{"compound": "CuAu2InO6 (copper gold indium oxide)", "space_group": "C2/c, no. 15", "method": "r²SCAN + spin-orbit coupling", "remark": "The undoped crystal's own electrons and holes change the coefficient by 10 μV/K or more up to 10¹⁹ per cm³ at 600 K and up to 10²⁰ at 900 K, and the second set's often at heavier doping and lower temperature too. Those values, of which some even have their sign reversed, hang on the gap, and on giving electrons and holes the same relaxation time. r2SCAN usually makes a gap too narrow. HSE06 gives these bands a gap of 1.81 eV; The holes are so heavy that they may hop rather than move in bands, which the calculation assumes", "ni at 600 K [cm^-3]": 1e+18, "ni at 900 K [cm^-3]": 1.7e+19}
{"compound": "Ba2YCu5S6 (barium yttrium copper sulfide)", "space_group": "C2/m, no. 12", "method": "DFT (r2SCAN)", "highest infrared-active longitudinal optical mode frequency [1/cm]": 386}